| Crystal | System | Functional | Remark | +1/0 CTL referenced to the 4H-SiC VBM [eV] |
|---|---|---|---|---|
| O vacancy with added S near the interface of SiO₂ on the polar faces of 4H-SiC | 0.7 Å into a-SiO₂ from interface 2 (a-SiO₂ on C-face (000-1) 4H-SiC) | HISS | one site in one model; the same calculation in HSE06 missed its lab check | 0.29 |